First-principles data

formula	system	theory	remark	core-level V 2p3/2 binding-energy shift (relative to V bonded to O and 3 Cl in gaseous VOCl3) [eV]
dimerized Si(100) (2×1) with a monolayer of H, one on each dimer atom	V atom (in Cl2OV; bonded to O and 2 Cl, and to Si of the surface) of the adsorbed product of the step Si-H* + VOCl3 → Si-VOCl2* + HCl, 0.85 nm⁻² coverage	HSE06 ΔSCF on r2SCAN+rVV10 geometries	not checked against measurements; the product may have lower forms; less sure, as electrons probably drifted into a level that the hole pulls down; less sure for a transition metal in a compound	-4.70